First-principles data

formula	space group	theory	result
PbBi3	R-3m	r²SCAN+rVV10	mass density 10.08 g/cm3; E_hull (compound itself excluded from the hull) 38 meV per atom; cohesive energy E_c 2.65 eV per atom; DOS at the Fermi level 0.46 per eV per atom
LaAg4Zn4In4	I4/mcm	r2SCAN	mass density 8.16 g/cm3; E_hull (compound itself excluded from the hull) 57 meV per atom; cohesive energy E_c 2.57 eV per atom; DOS at the Fermi level 0.26 per eV per atom
CoTe5	P-3m1	r²SCAN+rVV10	mass density 7.11 g/cm3; E_hull (compound itself excluded from the hull) 106 meV per atom; cohesive energy E_c 2.91 eV per atom; DOS at the Fermi level 0.33 per eV per atom
Ti2Ta2O9	C2/m	r2SCAN	mass density 5.41 g/cm3; cohesive energy E_c 7.08 eV per atom
LaY4Te6	Cmcm	r²SCAN+rVV10	mass density 6.11 g/cm3; E_hull (compound itself excluded from the hull) 21 meV per atom; cohesive energy E_c 5.01 eV per atom; DOS at the Fermi level 0.38 per eV per atom
Li4IrH5	I4/m	r2SCAN	mass density 4.62 g/cm3; E_hull (compound itself excluded from the hull) 53 meV per atom; cohesive energy E_c 2.94 eV per atom; DOS at the Fermi level 0.13 per eV per atom
AlTe	R3m	r²SCAN+rVV10	mass density 4.10 g/cm3; cohesive energy E_c 3.56 eV per atom
YFe3RhAs12	P2/c	r2SCAN	mass density 7.23 g/cm3; E_hull (compound itself excluded from the hull) 23 meV per atom; cohesive energy E_c 3.79 eV per atom
TlBi	Pm-3m	r2SCAN	mass density 11.13 g/cm3; E_hull (compound itself excluded from the hull) 145 meV per atom; cohesive energy E_c 2.06 eV per atom; DOS at the Fermi level 0.58 per eV per atom
MgAl2SiN4	Cmc21	r2SCAN	mass density 3.22 g/cm3; E_hull (compound itself excluded from the hull) 49 meV per atom; cohesive energy E_c 5.54 eV per atom
Sr3Ca3Pb2O8	R3m	r2SCAN	mass density 5.96 g/cm3; E_hull (compound itself excluded from the hull) 70 meV per atom; cohesive energy E_c 5.05 eV per atom
W7GeSi4	P4/nmm	r2SCAN	mass density 13.99 g/cm3; E_hull (compound itself excluded from the hull) 51 meV per atom; cohesive energy E_c 6.63 eV per atom; DOS at the Fermi level 0.32 per eV per atom
Cu3Au3Ta2Te8	R3m	r²SCAN+rVV10	mass density 8.09 g/cm3; E_hull (compound itself excluded from the hull) 8 meV per atom; cohesive energy E_c 4.03 eV per atom
TlV3O8	P21/m	r2SCAN	mass density 4.76 g/cm3; E_hull (compound itself excluded from the hull) 7 meV per atom; cohesive energy E_c 5.57 eV per atom
LaCoGe	P-62m	r2SCAN	mass density 6.95 g/cm3; E_hull (compound itself excluded from the hull) 224 meV per atom; cohesive energy E_c 4.59 eV per atom; DOS at the Fermi level 0.27 per eV per atom
NaLiTlBi	F-43m	r²SCAN+rVV10	mass density 7.39 g/cm3; E_hull (compound itself excluded from the hull) 24 meV per atom; cohesive energy E_c 2.29 eV per atom